crystal, symmetry, theory, E_form [eV/atom]
monoclinic CuMg5O6, C2, r2SCAN+U, -2.7
orthorhombic LaPd2O3, Pmmn, DFT (r2SCAN), -1.6
monoclinic K2NaAsSeS3, Cm, DFT (r2SCAN), -1.0
monoclinic LiGaGe2Si5As2, Cm, r2SCAN+rVV10, -0.2